First-principles data

Crystal  Symmetry  Case  Theory  Remark  Result
PtZnIn  F-43m  -  TM  -  electronic density of states near the Fermi level (within about 0.2 eV) 0.403 states/eV per atom; average vF 10.24 10⁵ m/s
(110) Sc₅SnBi₄ surface  I4/m  film 19.8 angstroms in thickness  r2SCAN+SOC  -  electronic density of states near the Fermi level (within about 0.2 eV) 0.349 states/eV per atom
TaIr2Ga  I4/mmm  (100) surface, 6.0 Å film  PBEsol  doubtful  electronic density of states near the Fermi level (within about 0.2 eV) 0.920 states/eV per atom
(100) AgSbSe₃ surface  C2/m  film 20.4 angstroms in thickness  HSE12s  -  electronic density of states near the Fermi level (within about 0.2 eV) 0.451 states/eV per atom
ScZr5Zn4  P4/mmm  (110) surface, 4.6 Å film  PBEsol  -  electronic density of states near the Fermi level (within about 0.2 eV) 1.544 states/eV per atom
(11-20) BaSrPtSi surface  R3m  film 10.7 angstroms in thickness  PBEsol  -  electronic density of states near the Fermi level (within about 0.2 eV) 0.816 states/eV per atom
Ni₄Au₂Sn₇  -  (001) slab, approximately 8 Å thick, indexed in the unit cell of the ordered structure  HSE06  -  electronic density of states near the Fermi level (within about 0.2 eV) 0.488 states/eV per atom
(100) LaZrCu surface  Cmcm  film 10.1 angstroms in thickness  vdW-DF  -  electronic density of states near the Fermi level (within about 0.2 eV) 1.108 states/eV per atom
RhSb  -  (001) slab, t ≈ 10 Å, outermost Sb atoms replaced with Ge  r2SCAN  doubtful  electronic density of states near the Fermi level (within about 0.2 eV) 0.502 states/eV per atom
Ag₂TcBr₆  R-3  2D form, 1-layer  rVV10  -  electronic density of states near the Fermi level (within about 0.2 eV) 1.297 states/eV per atom
(100) Pd₄Cu₅ surface  I4/mmm  film 8.0 angstroms in thickness  HISS  -  electronic density of states near the Fermi level (within about 0.2 eV) 0.295 states/eV per atom
BaSr₂Zn  -  (110) slab, thickness ≈ 8 Å, indices referred to the ordered cell, Ca substituted for the outermost Ba  HSE12s+SOC  doubtful  electronic density of states near the Fermi level (within about 0.2 eV) 1.028 states/eV per atom
(110) Y₃AgCu₂ surface  P4/mmm  film 7.4 angstroms in thickness  PBEsol  -  electronic density of states near the Fermi level (within about 0.2 eV) 0.909 states/eV per atom
(11-20) Y₃Sc₂ surface  R-3m  film 6.8 angstroms in thickness  rMS-RPBEl  -  electronic density of states near the Fermi level (within about 0.2 eV) 2.150 states/eV per atom
Ba2SrAg  R3m  (11-20) surface, 9.0 Å film  PBEsol  -  electronic density of states near the Fermi level (within about 0.2 eV) 1.503 states/eV per atom
(010) MnPt₅Ni₆ surface  Cmmm  film 5.6 angstroms in thickness  PBEsol  -  electronic density of states near the Fermi level (within about 0.2 eV) 1.651 states/eV per atom; spin polarization near EF -21.98 %; highest spin moment of any atom 3.032 μ_B